DFT results

[rev-vdW-DF2] an antiparallel bilayer of GaSe-type AlSe on PtSe2 in AbC CbbC stacking, sites lettered from the bottom, anions in capitals, strained to a common lattice (remark: not checked against measurements; sensitive to the choice of valence shells): energy relative to AbC AccA stacking = 79.21 meV per unit cell, interlayer spacing d (between the facing atomic planes) = 3.800 angstrom